Q: What does PBEsol give for the (11-20) facet of diyttrium carbide (Y2C) (space group P-3m1, #164) (8.9-Å-thick slab)?
A: The surface energy is 1.33 J/m².

Task: estimate the r2SCAN result for the (010) surface of orthorhombic NiGe (space group Pnma) (5.1 Å film).
Answer: surface energy 1.55 J/m²